Simulation summary

Formula  Space group  System  Theory  RPBE energy relative to the mixture of competing phases [meV atom⁻¹]
NbNi<sub>5</sub>Ga<sub>4</sub>  P6<sub>3</sub>/mmc, #194  compare: mixture  RPBE against the same mixture  33